{"compound": "AlCuPtZr", "space_group": "F-43m, No. 216", "method": "GGA-PBEsol", "lowest optical-branch frequency at the BZ center (negative for an imaginary mode) [cm^-1]": 91.65}
{"compound": "BiAuSrSe₃", "space_group": "P2₁/m, No. 11", "method": "PET-MAD-S 1.6+D3(BJ) (machine-learned potential)", "lowest optical-branch frequency at the BZ center (negative for an imaginary mode) [cm^-1]": 24.38}
{"compound": "AlRh₂Ta", "space_group": "P4/mmm, No. 123", "method": "PET-OMAD-S (machine-learned potential)", "lowest optical-branch frequency at the BZ center (negative for an imaginary mode) [cm^-1]": 126.2}
{"compound": "PdNi5", "space_group": "P-6m2", "method": "MACE-MPA-0 (machine-learned potential)", "lowest optical-branch frequency at the BZ center (negative for an imaginary mode) [cm^-1]": 63.75}